Simulation summary

LuScS2BrCl (space group Pmm2)
functional: SCAN+rVV10
ΔE<sub>mix</sub> vs. Pmm2 LuScS<sub>2</sub>Br<sub>2</sub> and Pmm2 LuScS<sub>2</sub>Cl<sub>2</sub>: 4.165 meV per atom